Calculated properties

- NaCeP4O12 [P2_1/c, No. 14]: HSE06 calculated Eg (direct) 4.80 eV